Calculated properties

amorphous InGaZnO4 of low density (4.75 g/cm³), Zn atom (bonded to 5 O; 2.57 Å from the defect) at interstitial H (charge +1; as a hydroxyl; nearest metals In at 2.5 Å, In at 2.5 Å, Zn at 2.6 Å, In at 2.7 Å and In at 2.7 Å) by HSE06 on r²SCAN geometries (remark: such values missed their lab check; a learned potential made the glass) -> quadrupole coupling C_Q of ⁶⁷Zn 21.7 MHz